Computed values

Task: estimate the r2SCAN result for ε-indium sulfide (-0.5% [11-20] uniaxial strain).
Answer: mh* (harmonic average over directions) 0.711 m₀, strain energy Es 0.156 meV per atom and uniaxial stress (tension positive) -0.415 GPa

Q: What does LDA give for chlorothiazide form I (C7H6ClN3O4S2) (+1.5% equibiaxial strain in (001)) (remark: doubtful)?
A: The mh* (harmonic average over directions) is 5.828 m₀.

Task: estimate the PBEsol result for tetragonal ScPb2TaO6 [P4/mmm] (under an applied pressure of 4 GPa) (remark: doubtful).
Answer: mh* (harmonic average over directions) 0.460 m₀

Q: What does optB88-vdW give for tetragonal VNbO5 [P4/nmm]?
A: The mh* (harmonic average over directions) is 2.260 m₀.

Task: estimate the HSE06 result for rhombohedral magnesium metagermanate (MgGeO3) [R32] (remark: doubtful).
Answer: mh* (harmonic average over directions) 2.379 m₀

Task: estimate the r²SCAN+rVV10 result for monoclinic KMgSbBr2Cl4 [C2].
Answer: mh* (harmonic average over directions) 2.272 m₀

Q: What does PBEsol give for rhombohedral Pb3CdSnTe5 [R3m] (+1.6% equibiaxial strain in (0001))?
A: The mh* (harmonic average over directions) is 0.169 m₀, the strain energy Es is 3.017 meV per atom and the average in-plane normal stress (+ tensile, − compressive) is 0.965 GPa.

Task: estimate the AK13 result for trigonal Zn3STe2 [P3m1] (+0.5% [1-100] uniaxial strain).
Answer: mh* (harmonic average over directions) 0.439 m₀